Simulation summary

crystal, symmetry, case, theory, remark, result
α-quartz silicon(IV) oxide, -, "Au dopant on a Si site, spin-polarized, total moment 1 μB at charge state 0 and 0 μB at charge state -1", HISS, this method missed its lab check, transition level above valence band (0/-1) 2.61 eV; transition level below conduction band (0/-1) 6.36 eV
InP (F-43m) at a substitutional Si doping level of 7.3×10²⁰ cm⁻³ (P-site dopant fraction x = 3.7%), -, "neutral dopants in a periodic supercell, lattice constants fixed at the undoped r2SCAN+rVV10 values, without SOC", r²SCAN, the same calculation in HSE06 missed its lab check, rise of the absorption edge 0.244 eV; optical effective mass of the holes 0.525 m_e; unscreened plasma energy 1.38 eV
"clean (010) face of orthorhombic NiSi (Pnma, shortest axis b)", -, "F atom (in F3S; bonded to S; one of 3 alike) of reacted SF6 (split into F3S (on Ni) and 3 × F (on Si)), adsorbate coverage of 0.89 per nm²", r2SCAN on r2SCAN+rVV10 geometries, "the thin slab distorts; the surface is metastable, as it has a lower form; other products may be lower", "Bader charge of F (ground state) -0.65 e; Bader charge of F (with the core hole, counting its charge) 0.01 e; adsorbate's gain of Bader electrons with the core hole (which overstates the charge transfer) 0.85; range of the initial-state F 1s shifts over the like atoms (highest less lowest) 0.19 eV"
wurtzite GaN with B on 16.7% of the cation sites, -, "(0001) film at 0% biaxial strain, one quasi-random Ga40B8N48 cell", PBEsol, the same calculation in r2SCAN+rVV10 missed its lab check, optical permittivity perpendicular to c 5.77; optical permittivity along c 6.06
Si impurity replacing Hf at the 180° DW on (100) in the polar o-phase (Pca2_1) of HfO2, -, "tetragonal order retained and polar layers in registry across the DW, defect charge 0, site (0.5, 0, 0.5) of the nonpolar reference cell, 1 defect/51 Å² of DW", LDA on r2SCAN+rVV10 geometries, not checked against measurements, size of its energy difference between the two domains 0.001 eV
copper, Fm-3m, "Cu vacancy at the 60° 1/2⟨110⟩ dislocation, b = 1/2⟨110⟩, line direction ⟨110⟩, slip plane (111), defect spacing of 7.6 Å along the line", r2SCAN on PBEsol geometries, this method missed its lab check, binding energy to the dislocation (positive if they attract) 0.33 eV
gaseous Si(CH2Ph)(OMe)3, -, name: (benzyl)trimethoxysilane, ωB97X-D3(BJ), -, Hirshfeld charge on the Si atom 0.51 e; Hirshfeld charge on the benzyl ligand -0.06 e; least positive Hirshfeld charge on one methoxo ligand -0.15 e; most positive Hirshfeld charge on one methoxo ligand -0.14 e
amorphous indium gallium zinc oxide with an atomic ratio of In:Ga:Zn = 5:1:3, -, "In atom (neighbours O at 2.07, 2.16, 2.19, 2.27 and 2.32 Å; nearest metal Zn at 2.94 Å; 1.99 Å from the defect) at an O vacancy (charge +1; the missing O was bonded to 4 In; nearest metals In at 2.0 Å, In at 2.0 Å, In at 2.3 Å, In at 3.6 Å and In at 3.7 Å)", r²SCAN, not checked against measurements; a learned potential made the glass; it may ionize in a larger cell; this method's Ga and In couplings were 30 to 70% too small in two measured radicals; the isotropic part lacks core polarization; this form is never the stable one in HSE06, isotropic ¹¹⁵In hyperfine coupling 1203 MHz; principal ¹¹⁵In hyperfine value (smallest in size) 1166 MHz; principal ¹¹⁵In hyperfine value (middle in size) 1169 MHz; principal ¹¹⁵In hyperfine value (largest in size) 1273 MHz